Within SCAN, antiperovskite La3PbC is found to have a bulk modulus of 64 GPa.
niobium cadmium phosphide (Nb2Cd3P4) [P-43m] was studied in MACE-MPA-0 (machine-learned potential), where its bulk modulus equals 83 GPa.
Within optB88-vdW, SiGe [P63/mmc] is found to have a bulk modulus of 60 GPa.
Within r²SCAN, ordered Ga0.5Al1.5O3 [R-3] is found to have a bulk modulus of 206 GPa.
Within PET-MAD-S 1.6 (machine-learned potential), CuAu-ordered InGaSb2 [P-4m2] is found to have a bulk modulus of 44 GPa.
Within SevenNet-0 (machine-learned potential), B2NP [R3m] is found to have a bulk modulus of 249 GPa.
Within SevenNet-l3i5 (machine-learned potential), LuYO3 [P3m1] is found to have a bulk modulus of 145 GPa.
cubic lead hafnate [Pm-3m] was studied in PBE, where its bulk modulus equals 164 GPa. Experiment gives PbHfO3 (orthorhombic perovskite, Pbam) a bulk modulus of 142 GPa.